Calculated properties

LaBi7Ti6O24 (P1) | r²SCAN shifted to the HSE06 gap + spin-orbit coupling | n(589 nm) at 41° from c 2.44 | refractive index n at 31° from [010] (λ = 589 nm) 2.46 | index of refraction at 5° to the a-axis for a wavelength of 589 nm 2.51